We ran r2SCAN+rVV10//rev-vdW-DF2 on the reaction Ru(tmm)(CO)3* → Ru(tmm)(CO)2* + CO* on Al-terminated RuAl(100) precovered with 3.1 CH3CH(CH2)CH3 per nm² (1.61 nm² cell, tmm: trimethylenemethane) (remark: the same calculation in rev-vdW-DF2 missed its lab check on clean surfaces' barriers; any barrier to entering the layer is left out) and found that its energy of the transition state relative to the gas-phase reactant is -0.77 eV.